rev-vdW-DF2//r2SCAN+rVV10 gives the reaction [C3H7O]* + MoO2Cl2 → Cl* + [C3H7O]MoO2Cl at a full inhibitor layer of isopropanol (bound by iPrOH → C3H7O* + ½ H2; 5.0 per nm²) on TiN(100) (clean surface) (1.78 nm² of surface per supercell) (remark: not checked against measurements; in the adsorbed product the ligand only bridges to the surface) a final-state energy with products adsorbed, relative to reactants at infinite separation of 0.42 eV.
HSE06-D3(BJ)//r2SCAN+rVV10 gives the reaction [C3H4F3S]* + Hf(NMe2)4 → NMe2* + [C3H4F3S]Hf(NMe2)3 (Hf(NMe2)4 = tetrakis(dimethylamido)hafnium) at a full inhibitor layer of CF3C2H4SH (bound by CF3C2H4SH + OH* → C3H4SF3* + H2O; 3.3 per nm²) on amorphous HfO2 with 6.7 OH per 100 Å² of surface (1.19 nm² of surface per supercell) (remark: not checked against measurements; one patch of a glass that a learned potential made) a final-state energy with products adsorbed, relative to reactants at infinite separation of -0.67 eV and a net reaction energy with reactants and products at infinite separation of 0.19 eV.
HSE06-D3(BJ)//r2SCAN+rVV10 gives the reaction N-H* + MoO2Cl2 → N-MoO2Cl* + HCl at a full inhibitor layer of butanethiol (bound by BuSH + NH2* → C4H9S* + NH3; 3.4 per nm²), less one molecule per cell, on Si(100)-(2×1), with one NH2 and one H on each dimer, and every NH2 on the same side of the row (1.18 nm² cell) (remark: not checked against measurements) a final-state energy with products adsorbed, relative to reactants at infinite separation of -0.20 eV and a net reaction energy with reactants and products at infinite separation of 0.06 eV.
ωB97M-V//r2SCAN+rVV10 gives the reaction Mo(CO)6 → Mo(CO)5* + CO on α-cristobalite SiO2(101) with 4.9 OCH3 per nm² (1.63 nm² cell) (remark: not checked against measurements) a final-state energy with products adsorbed, relative to reactants at infinite separation of 0.40 eV, a net reaction energy with reactants and products at infinite separation of 0.49 eV and an E_des of the gaseous product of 0.08 eV.
rev-vdW-DF2//r2SCAN+rVV10 predicts that the reaction RuCpEt(CO)2 → Ru(C5H5)(CO)2* + Et* (RuCpEt(CO)2 = dicarbonyl(cyclopentadienyl)(ethyl)ruthenium) on disordered RuO2 layer on Ru(0001), with 3.8 OH per nm² (a model of ruthenium's native oxide) (1.57 nm² cell) (remark: not checked against measurements; its electronic state is in doubt; one patch of a glass that a learned potential made) has an energy of the adsorbed products relative to the separated reactants, with surface annealing of -0.17 eV.
optB88-vdW//r2SCAN+rVV10 predicts that the reaction Ru(tmm)(CO)3 → Ru(tmm)(CO)2* + CO* (Ru(tmm)(CO)3 = tricarbonyl(trimethylenemethane)ruthenium) on Mo(110), with half a layer of O in threefold hollows (2×1) (1.12 nm² cell) (remark: not checked against measurements) has a final-state energy with products adsorbed, relative to reactants at infinite separation of -0.88 eV.
optB88-vdW//r2SCAN+rVV10 gives the reaction [C6H17N2Si]* + Ru(acac)2(CO)2 → [C6H17N2Si]Ru(acac)2(CO)* + CO (Ru(acac)2(CO)2 = bis(acetylacetonato)dicarbonylruthenium) at a full inhibitor layer of bis(dimethylamino)dimethylsilane (bound by SiMe2(NMe2)2 → SiC6H17N2* + ½ H2; 1.9 per nm²) on Ru (0001), bare (1.57 nm² of surface per supercell) (remark: not checked against measurements) a final-state energy with products adsorbed, relative to reactants at infinite separation of 0.14 eV and a net reaction energy with reactants and products at infinite separation of 0.47 eV.
r2SCAN+rVV10 gives the reaction Hf(NMe2)4 → Hf(NMe2)3* + NMe2* (Hf(NMe2)4 = tetrakis(dimethylamido)hafnium) at a full inhibitor layer of (tert-butyl)(dimethylamino)dimethylsilane (bound by SiMe2(tBu)(NMe2) → SiC8H20N* + ½ H2; 2.0 per nm²) on bare W(110) (1.48 nm² cell) (remark: not checked against measurements; the inhibitors move aside, over an unknown barrier) a final-state energy with products adsorbed, relative to reactants at infinite separation of 1.49 eV.
r2SCAN+rVV10 gives the reaction [C6H6N]* + CoCp(CO)2 → C5H5* + [C6H6N]Co(CO)2 (CoCp(CO)2 = dicarbonyl(cyclopentadienyl)cobalt) at a full inhibitor layer of aniline (bound by aniline → C6H6N* + ½ H2; 5.4 per nm²), less one molecule per cell, on Cu (111), bare (1.48 nm² of surface per supercell) (remark: not checked against measurements) a net reaction energy with reactants and products at infinite separation of 1.71 eV.
rev-vdW-DF2//r2SCAN+rVV10 gives the reaction O-H* + Mo(NtBu)2(NMe2)2 → O-Mo(NtBu)(NHtBu)(NMe2)2* (Mo(NtBu)2(NMe2)2 = bis(tert-butylimido)bis(dimethylamido)molybdenum) on Co native oxide surface model: wurtzite CoO(0001), 5.7 OH/nm², all bridging (1.40 nm² of surface per supercell) (remark: not checked against measurements; this method nearly closes the oxide's gap) a final-state energy with products adsorbed, relative to reactants at infinite separation of -1.81 eV.
r2SCAN+rVV10 gives the reaction MoCl5 → MoCl4* + Cl* (opening one of the surface's Si-Ge bonds) on Si0.5Ge0.5(100)-(2×1), with one H on each dimer atom (1.22 nm² cell) (remark: not checked against measurements; one random arrangement of the alloy; other bonds change too) an energy of the adsorbed products relative to the separated reactants, with surface annealing of -1.14 eV.
ωB97M-V//r2SCAN+rVV10 predicts that the reaction [C6H6N]H* + Hf(NMe2)4 → [C6H6N]Hf(NMe2)3* + HNMe2 (Hf(NMe2)4 = tetrakis(dimethylamido)hafnium) at a full inhibitor layer of aniline (bound by aniline → aniline*; 0.9 per nm²) on amorphous Al2O3 with 7.2 × 10¹⁴ F atoms/cm² (1.11 nm² of surface per supercell) (remark: not checked against measurements; one patch of a glass that a learned potential made; the slab has a lower form) has a final-state energy with products adsorbed, relative to reactants at infinite separation of -1.73 eV and a net reaction energy with reactants and products at infinite separation of -0.71 eV.